Calculated properties

Task: estimate the LDA result for a substitutional Br impurity at the N site (site 2 of 2) in cubic Mg₃N₂ (1 in 16) (remark: doubtful: it includes the strain energy of another functional's geometry).
Answer: substitutional energy 4.06 eV

Q: What does MS2 give for a substitutional W impurity at the Ge site in GeS₂ (I4̄2d) (1 in 10)?
A: The substitutional energy is 1.42 eV.

Q: What does SG4 give for a substitutional Cu impurity at the Nb site in fergusonite YNbO₄ (C2/c) (1 in 4)?
A: The substitutional energy is 11.87 eV.

Task: estimate the PET-OMAD-S (machine-learned potential) result for Zn substituting for Ge (next to 3 Hf and 6 Rh) in HfRhGe (P31m) (1 in 9).
Answer: substitutional energy 0.75 eV

Task: estimate the r²SCAN result for a substitutional Co impurity at the Ir site (site 1 of 3) in lanthanum titanium iridium germanide (La₂TiIr₄Ge₃) (C222) (1 in 12).
Answer: substitutional energy 1.03 eV

Q: What does PET-OMat-S (machine-learned potential) give for a substitutional Ta impurity at the Ga site (site 2 of 2) in monoclinic Ga₂S₃ (Cc) (1 in 12)?
A: The substitutional energy is 1.35 eV.

Q: What does MACE-MPA-0+D3(BJ) (machine-learned potential) give for a substitutional Li impurity at the Zn site in cadmium tin zinc oxide (CdSnZnO₃) (P2₁/m) (1 in 4) (remark: doubtful: it relaxed to a cell whose proportions differ from the given one's by over 8%)?
A: The substitutional energy is -1.12 eV.

Task: estimate the GGA-PBEsol result for S substituting for N (site 2 of 5) in Ga2Al4N5As (Cm) (1 in 10).
Answer: substitutional energy 0.98 eV